{"compound": "Si dangling bond (backed by three O) with added OH near the interface of SiO2 on Si(001) (model 2)", "system": "z = 2.6 Å into amorphous SiO₂, with z = 0 at interface 1", "method": "HSE06 hybrid DFT", "remark": "one site in one model; the site was built around H, so may be tight; a lower structure may be missing; its depth differs with its charge; not checked against measurements", "binding energy (positive if bound) relative to a free OH radical, charge 0 before and after [eV]": 5.90, "Eb relative to an isolated OH radical (positive if bound), EF at midgap of Si [eV]": 5.90, "energy released on binding a free OH radical, Fermi level at the conduction band minimum of Si [eV]": 5.90}
{"compound": "Ge_3≡Ge• + OH near the GeO₂/Ge(001) interface", "system": "d_int = 1.4 Å (in Ge, from interface #2)", "method": "r2SCAN meta-GGA", "remark": "one site in one model; the site was built around H, so may be tight; a lower structure may be missing; the passivant also bonds to other atoms; its depth differs with its charge; not checked against measurements", "binding energy (positive if bound) relative to a free OH radical, charge 0 before and after [eV]": 3.35, "binding energy (bound if positive) w.r.t. the free OH radical, p-type limit with EF at the VBM of Ge [eV]": 3.27, "Eb relative to an isolated OH radical (positive if bound), EF at midgap of Ge [eV]": 3.14, "energy released on binding a free OH radical, Fermi level at the conduction band minimum of Ge [eV]": 3.01}
{"compound": "C dangling bond (backed by three Si, a C adatom over a second-layer C) with added OH near the interface of SiO2 on the polar faces of 4H-SiC", "system": "0.4 Å from interface 1 on the amorphous SiO₂ side, Si-face (0001) 4H-SiC/SiO₂ interface", "method": "HSE06 hybrid DFT", "remark": "one site in one model; the site was built around H, so may be tight; a lower structure may be missing; its depth differs with its charge; not checked against measurements", "binding energy (positive if bound) relative to a free OH radical, charge 0 before and after [eV]": 4.16, "binding energy (positive if bound) relative to a free OH radical (Fermi level at mid-gap of 4H-SiC) [eV]": 3.25, "binding energy (positive if bound) relative to a free OH radical (Fermi level at the CBM of 4H-SiC) [eV]": 4.16}
{"compound": "Ge dangling bond (backed by two Si and one Ge) with added OH near the interface of SiO2 on relaxed Si0.25Ge0.75(001)", "system": "z = 1.4 Å into Si₀.₂₅Ge₀.₇₅, with z = 0 at interface 1", "method": "HISS", "remark": "one site in one model; the site was built around H, so may be tight; a lower structure may be missing; its depth differs with its charge; not checked against measurements", "binding energy (positive if bound) relative to a free OH radical, charge 0 before and after [eV]": 3.57, "binding energy relative to the gas-phase OH radical (positive when bound), Fermi energy at the VBM of Si₀.₂₅Ge₀.₇₅ [eV]": 3.52, "energy released on binding a free OH radical, Fermi level at the middle of the Si₀.₂₅Ge₀.₇₅ band gap [eV]": 3.57, "Eb(OH) relative to the isolated OH radical, Eb > 0 if bound, EF = EC of Si₀.₂₅Ge₀.₇₅ [eV]": 3.24}